First-principles data

compound  space group  case  theory  remark  result
La2BiAs  #123  -  PBEsol  -  cell volume per atom 32 Å³ per atom
HfVAg  #129  -  r2SCAN  doubtful  length of lattice vector c 9.723 Å
ordered Sc3Hf0.5Zr0.5O  #8  -  HSE06  -  formation energy -1.2 eV/atom
CuAs2O6  #2  -  PBEsol+DMFT  -  largest local d moment surviving at long times in the paramagnet 0.841 μ_B; largest instantaneous d-shell magnetic moment 0.933 μ_B
Ba7Y3S2  Cmmm  -  PBEsol  -  density of electronic states g(E) within roughly 0.4 eV on either side of the Fermi level 1.710 states/eV per atom; polycrystalline shear modulus in the Voigt-Reuss-Hill approximation 11.07 GPa; Young's modulus E in the Hill approximation 28.08 GPa; Poisson's ratio (Voigt–Reuss–Hill average) 0.268; longitudinal sound speed in the polycrystalline material 2.925 km/s; polycrystalline transverse sound velocity 1.647 km/s
ordered MnPt5As0.5P0.5  #139  (101)-layered antiferromagnetic order  TPSS  -  density of electronic states g(E) within roughly 0.4 eV on either side of the Fermi level 0.565 states/eV per atom; largest atomic spin magnetic moment 3.962 μ_B
PbCd3S4  Cc  -  HSE06  -  cell volume per atom 27 Å³ per atom
ordered RbTe0.5Se0.5S2  #1  -  HSE06  -  theoretical E_g^dir 2.092 eV
CrBiS2  #166  -  SevenNet-l3i5 (machine-learned potential)  -  formation energy -0.5 eV/atom
FrAg2CuSe2  #12  -  r2SCAN  -  formation energy -0.5 eV/atom
Nb2SnReSe8  #8  +0.75% uniaxial deformation along [010]  r2SCAN+rVV10  -  cell volume per atom 23 Å³ per atom
Ta4Nb7  #2  pressure: 9 GPa  r2SCAN  -  lattice constant a 2.827 Å; cell parameter along the b axis 7.082 Å; length of lattice vector c 9.623 Å; density ρ 12.03 g/cc; mean nearest-neighbour (NN) spacing 2.796 Å; shortest Ta nearest-neighbour distance 2.798 Å